First-principles data

When rhombohedral Cd1 O3 Si1 (R32, no. 155) is calculated with DFT (PBE) (remark: doubtful), the harmonic average of the effective mass of holes over crystal directions is 1.335 m0.

When monoclinic Cd3 O8 Sc2 Si1 (Cm, no. 8) (using the Cd3Ga2SiO8 cell parameters) is calculated with DFT (PBE), the harmonic average of the effective mass of holes over crystal directions is 2.184 m0.

We ran WC on monoclinic Mo2 S7 Se1 W2 (Pm, no. 6) (-3% [010] uniaxial strain) and found that its harmonic average of the effective mass of holes over crystal directions is 0.766 m0.

When CdI2-type SnSe2 (+5.4% shear deformation between [1-100] and [0001]) is calculated with rev-vdW-DF2 (remark: doubtful: the gap is so narrow that the bands may be inverted), the harmonic average of the effective mass of holes over crystal directions is 0.603 m0.

When trigonal Mg1 S2 Se2 Zn3 (P3m1, no. 156) (at 4 GPa) is calculated with PBE+D3(BJ), the harmonic average of the effective mass of holes over crystal directions is 0.360 m0.

When GeSiO4 (Cmmm) is calculated with DFT (PBE), the harmonic average of the effective mass of holes over crystal directions is 1.319 m0.

When tetragonal K1 La1 O6 Sn2 (P4/mmm, no. 123) (under biaxial strain of +1% in the (110) plane) is calculated with r2SCAN+rVV10 (remark: doubtful), the harmonic average of the effective mass of holes over crystal directions is 1.757 m0.

When Pb3Ti2SnO9 (Cm) is calculated with DFT (PBE), the harmonic average of the effective mass of holes over crystal directions is 0.676 m0.

We ran DFT (PBE) on 6R-PbI2 (R-3m) and found that its harmonic average of the effective mass of holes over crystal directions is 0.822 m0.

When half-Heusler HfNiSi (under biaxial strain of -3% in the (001) plane) is calculated with DFT (PBE), the harmonic average of the effective mass of holes over crystal directions is 0.590 m0, the energy relative to the unstrained structure is 29.52 meV/atom and the mean in-plane stress (negative in compression) is -9.820 GPa.

When monoclinic Ge1 O8 Si3 (C2, no. 5) (+2% biaxial strain parallel to (001), zero out-of-plane strain) is calculated with r2SCAN meta-GGA, the harmonic average of the effective mass of holes over crystal directions is 2.335 m0.

When Hf3ZrO8 (P-1) is calculated with WC (remark: doubtful), the harmonic average of the effective mass of holes over crystal directions is 1.224 m0.

We ran mBJ on Ga2SeS (P63mc) (+2% uniaxial strain along [1-100], other dimensions held) and found that its harmonic average of the effective mass of holes over crystal directions is 0.481 m0.

When cubic Ba2 O6 Ti1 Zr1 (Fm-3m, no. 225) is calculated with DFT (PBE), the harmonic average of the effective mass of holes over crystal directions is 1.201 m0.

When monoclinic O8 Sn7 Zn1 (Cm, no. 8) is calculated with rev-vdW-DF2, the harmonic average of the effective mass of holes over crystal directions is 2.436 m0.

When tetragonal Hf1 O6 Pb2 Ti1 (I4mm, no. 107) (+2% biaxial strain parallel to (100), zero out-of-plane strain) is calculated with r2SCAN meta-GGA, the harmonic average of the effective mass of holes over crystal directions is 0.573 m0, the energy relative to the unstrained structure is 8.788 meV/atom and the mean in-plane stress (negative in compression) is 5.340 GPa.